DFT results

When V_O + N near the interface of a-Al2O3 on a-InGaZn4O7 (depth in a-Al2O3 = 0.1 Å, relative to interface 1) is calculated with TASK (remark: one site in one model; the glass itself may hold the carrier; includes a wider rearrangement of the stack; the same calculation in HSE06 missed its lab check), the transition level above valence band of amorphous InGaZn4O7 (+2/+1) is 0.61 eV and the transition level above valence band of amorphous InGaZn4O7 (+2/-1) is 0.63 eV.

We ran TASK on an O vacancy near the interface of amorphous HfO2 on amorphous InGaZn4O7 (0.6 Å into the amorphous InGaZn4O7 from interface 1) (remark: one site in one model; one charge is only metastable; the glass itself may hold the carrier; a nearby site is lower; a lower state of another sort isn't counted; includes a wider rearrangement of the stack; a lower structure may be missing; the same calculation in HSE06 missed its lab check) and found that its transition level above valence band of amorphous InGaZn4O7 (+2/+1) is 2.42 eV.